binary-encounter-Bethe (BEB) theory on G0W0 levels//ωB97X-D3(BJ) run on gaseous GeHF, name: fluorogermylene (remark: not checked against measurements) finished: 70 eV total electron ionisation (EI) cross-section = 4.97 Å², 100 eV total electron ionisation (EI) cross-section = 4.86 Å², 200 eV total electron ionisation (EI) cross-section = 3.93 Å², 500 eV total electron ionisation (EI) cross-section = 2.36 Å², 1000 eV total electron ionisation (EI) cross-section = 1.44 Å²
binary-encounter-Bethe (BEB) theory on G0W0 levels//ωB97X-D3(BJ) run on gaseous FeI2(CO)4, name: tetracarbonyldiiodoiron (remark: not checked against measurements) finished: 70 eV total electron ionisation (EI) cross-section = 25.1 Å², 100 eV total electron ionisation (EI) cross-section = 24.8 Å², 200 eV total electron ionisation (EI) cross-section = 20.3 Å², 500 eV total electron ionisation (EI) cross-section = 12.4 Å², 1000 eV total electron ionisation (EI) cross-section = 7.63 Å²
binary-encounter-Bethe (BEB) theory on G0W0 levels//ωB97X-D3(BJ) run on gaseous MgCp2, name: bis(cyclopentadienyl)magnesium (remark: not checked against measurements) finished: 70 eV total electron ionisation (EI) cross-section = 26.9 Å², 100 eV total electron ionisation (EI) cross-section = 25.8 Å², 200 eV total electron ionisation (EI) cross-section = 20.0 Å², 500 eV total electron ionisation (EI) cross-section = 11.5 Å², 1000 eV total electron ionisation (EI) cross-section = 6.95 Å²
binary-encounter-Bethe (BEB) theory on G0W0 levels//ωB97X-D3(BJ) run on gaseous MoCl5(py), name: pentachloro(pyridine)molybdenum (remark: not checked against measurements) finished: 70 eV total electron ionisation (EI) cross-section = 36.1 Å², 100 eV total electron ionisation (EI) cross-section = 34.7 Å², 200 eV total electron ionisation (EI) cross-section = 27.1 Å², 500 eV total electron ionisation (EI) cross-section = 15.6 Å², 1000 eV total electron ionisation (EI) cross-section = 9.42 Å²
binary-encounter-Bethe (BEB) theory on G0W0 levels//ωB97X-D3(BJ) run on gaseous Ti(O)H, name: hydridooxotitanium (remark: not checked against measurements) finished: 70 eV total electron ionisation (EI) cross-section = 6.68 Å², 100 eV total electron ionisation (EI) cross-section = 6.57 Å², 200 eV total electron ionisation (EI) cross-section = 5.39 Å², 500 eV total electron ionisation (EI) cross-section = 3.29 Å², 1000 eV total electron ionisation (EI) cross-section = 2.03 Å²
binary-encounter-Bethe (BEB) theory on Hartree-Fock orbitals with an ωB97M-V threshold run on gaseous PCl2(NiPr2), name: dichloro(diisopropylamino)phosphine (remark: not checked against measurements) finished: 70 eV total electron ionisation (EI) cross-section = 26.4 Å², 100 eV total electron ionisation (EI) cross-section = 25.7 Å², 200 eV total electron ionisation (EI) cross-section = 20.3 Å², 500 eV total electron ionisation (EI) cross-section = 11.8 Å², 1000 eV total electron ionisation (EI) cross-section = 7.13 Å²
binary-encounter-Bethe (BEB) theory on G0W0 levels//ωB97X-D3(BJ) run on gaseous GaCl2(PH3), name: dichloro(phosphine)gallium (remark: not checked against measurements) finished: 70 eV total electron ionisation (EI) cross-section = 15.2 Å², 100 eV total electron ionisation (EI) cross-section = 14.4 Å², 200 eV total electron ionisation (EI) cross-section = 11.2 Å², 500 eV total electron ionisation (EI) cross-section = 6.60 Å², 1000 eV total electron ionisation (EI) cross-section = 4.06 Å²
binary-encounter-Bethe (BEB) theory on G0W0 levels//ωB97X-D3(BJ) run on gaseous MoF(NH2), name: amidofluoromolybdenum (remark: not checked against measurements) finished: 70 eV total electron ionisation (EI) cross-section = 9.93 Å², 100 eV total electron ionisation (EI) cross-section = 9.83 Å², 200 eV total electron ionisation (EI) cross-section = 8.10 Å², 500 eV total electron ionisation (EI) cross-section = 4.93 Å², 1000 eV total electron ionisation (EI) cross-section = 3.03 Å²
binary-encounter-Bethe (BEB) theory on G0W0 levels//ωB97X-D3(BJ) run on gaseous TaCl5(PMe3), name: pentachloro(trimethylphosphine)tantalum (remark: not checked against measurements) finished: 70 eV total electron ionisation (EI) cross-section = 35.4 Å², 100 eV total electron ionisation (EI) cross-section = 33.7 Å², 200 eV total electron ionisation (EI) cross-section = 25.9 Å², 500 eV total electron ionisation (EI) cross-section = 14.8 Å², 1000 eV total electron ionisation (EI) cross-section = 8.88 Å²
binary-encounter-Bethe (BEB) theory on G0W0 levels//ωB97X-D3(BJ) run on gaseous AlCl(OSiMe3), name: chloro(trimethylsiloxo)aluminium (remark: not checked against measurements) finished: 70 eV total electron ionisation (EI) cross-section = 20.9 Å², 100 eV total electron ionisation (EI) cross-section = 20.0 Å², 200 eV total electron ionisation (EI) cross-section = 15.5 Å², 500 eV total electron ionisation (EI) cross-section = 8.92 Å², 1000 eV total electron ionisation (EI) cross-section = 5.36 Å²
binary-encounter-Bethe (BEB) theory on G0W0 levels//ωB97X-D3(BJ) run on gaseous WO2S, name: dioxosulfidotungsten (remark: not checked against measurements) finished: 70 eV total electron ionisation (EI) cross-section = 11.7 Å², 100 eV total electron ionisation (EI) cross-section = 11.5 Å², 200 eV total electron ionisation (EI) cross-section = 9.28 Å², 500 eV total electron ionisation (EI) cross-section = 5.56 Å², 1000 eV total electron ionisation (EI) cross-section = 3.40 Å²
binary-encounter-Bethe (BEB) theory on G0W0 levels//ωB97X-D3(BJ) run on gaseous SiH2(OSiMe3), name: dihydrido(trimethylsiloxo)silicon (remark: not checked against measurements) finished: 70 eV total electron ionisation (EI) cross-section = 18.4 Å², 100 eV total electron ionisation (EI) cross-section = 17.7 Å², 200 eV total electron ionisation (EI) cross-section = 13.8 Å², 500 eV total electron ionisation (EI) cross-section = 7.94 Å², 1000 eV total electron ionisation (EI) cross-section = 4.78 Å²
binary-encounter-Bethe (BEB) theory on Hartree-Fock orbitals with an ωB97M-V threshold run on gaseous Ru(NH2)(hfac)(CO)2, name: amidodicarbonyl(hexafluoroacetylacetonato)ruthenium (remark: not checked against measurements) finished: 70 eV total electron ionisation (EI) cross-section = 25.0 Å², 100 eV total electron ionisation (EI) cross-section = 26.4 Å², 200 eV total electron ionisation (EI) cross-section = 23.6 Å², 500 eV total electron ionisation (EI) cross-section = 15.2 Å², 1000 eV total electron ionisation (EI) cross-section = 9.61 Å²
binary-encounter-Bethe (BEB) theory on G0W0 levels//ωB97X-D3(BJ) run on gaseous CuCp(PF3), name: (cyclopentadienyl)(trifluorophosphine)copper (remark: not checked against measurements) finished: 70 eV total electron ionisation (EI) cross-section = 20.4 Å², 100 eV total electron ionisation (EI) cross-section = 20.8 Å², 200 eV total electron ionisation (EI) cross-section = 18.1 Å², 500 eV total electron ionisation (EI) cross-section = 11.6 Å², 1000 eV total electron ionisation (EI) cross-section = 7.36 Å²
binary-encounter-Bethe (BEB) theory on G0W0 levels//ωB97X-D3(BJ) run on gaseous Al(iBu)3, name: triisobutylaluminium (TIBA) (remark: not checked against measurements) finished: 70 eV total electron ionisation (EI) cross-section = 39.6 Å², 100 eV total electron ionisation (EI) cross-section = 38.1 Å², 200 eV total electron ionisation (EI) cross-section = 29.5 Å², 500 eV total electron ionisation (EI) cross-section = 17.0 Å², 1000 eV total electron ionisation (EI) cross-section = 10.2 Å²
binary-encounter-Bethe (BEB) theory on Hartree-Fock orbitals with an ωB97M-V threshold run on gaseous AsMe2(tBu), name: (tert-butyl)dimethylarsine (remark: not checked against measurements) finished: 70 eV total electron ionisation (EI) cross-section = 20.5 Å², 100 eV total electron ionisation (EI) cross-section = 19.8 Å², 200 eV total electron ionisation (EI) cross-section = 15.4 Å², 500 eV total electron ionisation (EI) cross-section = 8.85 Å², 1000 eV total electron ionisation (EI) cross-section = 5.33 Å²